Calculated properties

An O atom (of a hydroxyl; neighbours Ga at 1.98 Å (which has 5 O), In at 2.21 Å (5 O), In at 2.54 Å (6 O); H at 0.975 Å; 0.98 Å from the defect) at interstitial H (charge +1; as a hydroxyl; nearest metals Ga at 2.5 Å, In at 2.7 Å, In at 2.8 Å, Ga at 3.1 Å and In at 3.1 Å) in amorphous InGaZnO₄ was studied in LAK with a full core hole on r2SCAN geometries (remark: such values missed their lab check; a learned potential made the glass), where its O K-edge absorption onset shift relative to the same atom without the defect equals 2.07 eV and its E_centroid(with defect) − E_centroid(without defect) for the same atom's O K-edge absorption equals 0.78 eV.